First-principles data

Q: What does WC give for the (11$\bar{2}$0) facet of wurtzite zinc selenide (d$_{slab}$ = 8.0 Å) (remark: doubtful: it includes the strain energy of another functional's geometry)?
A: The surface energy σ is 0.4 J/m2.
Experiment gives ZnSe (F-43m) a surface energy of 0.6 J/m² ((110) face, fracture energy, fracture experiments).

Task: estimate the r2SCAN+D3(BJ) result for the (100) facet of CuBiSCl$_{2}$ (Cmcm, no. 63) (d$_{slab}$ = 6.0 Å) (remark: doubtful: it includes the strain energy of another functional's geometry).
Answer: surface energy σ 0.5 J/m2

Task: estimate the PBE result for the (100) facet of MgZn$_{2}$S$_{2}$Se (I$\bar{4}$m2, no. 119) (d$_{slab}$ = 8.0 Å).
Answer: surface energy σ 0.4 J/m2

Task: estimate the PET-OMat-S (machine-learned potential) result for the (010) facet of CoNiSi$_{2}$ (Pmc2$_{1}$, no. 26) (d$_{slab}$ = 17.5 Å).
Answer: surface energy σ 2.9 J/m2

Task: estimate the SevenNet-0 (machine-learned potential) result for the (11$\bar{2}$0) facet of BaPbS$_{2}$ (R$\bar{3}$m, no. 166) (d$_{slab}$ = 6.5 Å).
Answer: surface energy σ 0.6 J/m2

Q: What does PBE give for the (110) facet of tetragonal lanthanum dicarbide (I4/mmm, no. 139) (d$_{slab}$ = 8.4 Å)?
A: The surface energy σ is 0.5 J/m2.

Task: estimate the PET-MAD-S 1.6 (machine-learned potential) result for the (100) surface of Al2Cu (C2/m) (4.0 Å film).
Answer: surface energy σ 1.3 J/m2

Q: What does PBEsol give for the (11$\bar{2}$0) facet of zirconium carbosulfide MAX phase (P6$_{3}$/mmc, no. 194) (d$_{slab}$ = 8.5 Å)?
A: The surface energy σ is 2.5 J/m2.

Task: estimate the PET-OMat-S (machine-learned potential) result for the (010) surface of BaPbSn2S4 (C2/m) (10.5 Å film).
Answer: surface energy σ 0.4 J/m2

Task: estimate the r2SCAN+SOC result for the (100) facet of ZrTiSi$_{2}$ (Pmn2$_{1}$, no. 31) (d$_{slab}$ = 3.7 Å) (remark: doubtful: it includes the strain energy of another functional's geometry).
Answer: surface energy σ 2.0 J/m2

Task: estimate the PBE result for the (100) facet of Ni$_{3}$Sb (Pmmn, no. 59) (d$_{slab}$ = 6.4 Å).
Answer: surface energy σ 1.2 J/m2

Task: estimate the r2SCAN result for the (110) surface of cubic BAs (F-43m) (11.9 Å film).
Answer: surface energy σ 1.6 J/m2

Q: What does r2SCAN give for the (100) surface of ZrTi2N3 (C2/m) (13.0 Å film)?
A: The surface energy σ is 1.2 J/m2.

Task: estimate the r2SCAN result for the (010) facet of Ni$_{3}$Te$_{2}$ (P2$_{1}$/m, no. 11) (d$_{slab}$ = 11.5 Å).
Answer: surface energy σ 0.8 J/m2

Task: estimate the LDA (VWN) result for the (110) facet of beta-tin (d$_{slab}$ = 6.3 Å) (remark: doubtful: it includes the strain energy of another functional's geometry).
Answer: surface energy σ 0.8 J/m2
Measurements on Sn (I41/amd) find a mean surface energy of 0.685 J/m² (at the melting point).

Task: estimate the PBEsol result for the (0001) facet of Ni$_{2}$In$_{3}$ (P$\bar{3}$m1, no. 164) (d$_{slab}$ = 10.6 Å).
Answer: surface energy σ 1.2 J/m2

Task: estimate the WC result for the (110) surface of Li3In (Fm-3m) (9.4 Å film) (remark: doubtful: it includes the strain energy of another functional's geometry).
Answer: surface energy σ 0.7 J/m2

Q: What does PBE give for the (010) facet of nickel monophosphide (Pbca, no. 61) (d$_{slab}$ = 6.9 Å) (remark: doubtful: it includes the strain energy of another functional's geometry)?
A: The surface energy σ is 0.8 J/m2.

Q: What does PBE give for the (100) facet of MnP-type palladium monosilicide (Pnma, no. 62) (d$_{slab}$ = 5.6 Å)?
A: The surface energy σ is 1.5 J/m2.

Q: What does revPBE give for the (100) surface of Pb4Se3Te (C2/m) (7.1 Å film) (remark: doubtful: it includes the strain energy of another functional's geometry)?
A: The surface energy σ is 0.5 J/m2.

Task: estimate the PBEsol result for the (010) surface of CuSe2 (Pnnm) (6.1 Å film).
Answer: surface energy σ 0.2 J/m2

Q: What does LDA give for the (001) facet of rocksalt vanadium carbide (d$_{slab}$ = 14.4 Å) (remark: doubtful: it includes the strain energy of another functional's geometry)?
A: The surface energy σ is 1.8 J/m2.
In experiments on VC (Fm-3m), the mean surface energy is 1.35 J/m².

Q: What does MS2 give for the (110) surface of Si3Ge2C3 (Fmm2) (11.9 Å film) (remark: doubtful: it includes the strain energy of another functional's geometry)?
A: The surface energy σ is 1.9 J/m2.

Task: estimate the PBEsol result for the (110) facet of ZrTiN$_{2}$ (P4/mmm, no. 123) (d$_{slab}$ = 8.8 Å).
Answer: surface energy σ 1.5 J/m2

Q: What does SevenNet-0 (machine-learned potential) give for the (001) facet of MgZnO$_{2}$ (I4$_{1}$/amd, no. 141) (d$_{slab}$ = 8.6 Å)?
A: The surface energy σ is 0.7 J/m2.

Q: What does WC give for the (110) facet of CsKSe (F$\bar{4}$3m, no. 216) (d$_{slab}$ = 5.7 Å) (remark: doubtful: it includes the strain energy of another functional's geometry)?
A: The surface energy σ is 0.2 J/m2.

Task: estimate the BLYP result for the (11-20) surface of α-GeTe (R3m) (8.3 Å film) (remark: doubtful: it includes the strain energy of another functional's geometry).
Answer: surface energy σ -0.1 J/m2

Task: estimate the PET-OMat-S (machine-learned potential) result for the (001) facet of RuCoSi$_{2}$ (P2$_{1}$, no. 4) (d$_{slab}$ = 4.6 Å).
Answer: surface energy σ 1.9 J/m2

Task: estimate the RPBE result for the (0001) surface of Ni3Sn (P63/mmc) (4.2 Å film) (remark: doubtful: it includes the strain energy of another functional's geometry).
Answer: surface energy σ 1.0 J/m2

Task: estimate the PBEsol result for the (010) surface of Mn2CoNiP2 (P21/m) (6.8 Å film).
Answer: surface energy σ 2.3 J/m2

Task: estimate the PET-OMat-S (machine-learned potential) result for the (110) facet of CrFeCoSi (F$\bar{4}$3m, no. 216) (d$_{slab}$ = 4.0 Å).
Answer: surface energy σ 2.1 J/m2

Task: estimate the PBEsol result for the (11-20) surface of ScGaN2 (P3m1) (10.1 Å film).
Answer: surface energy σ 1.4 J/m2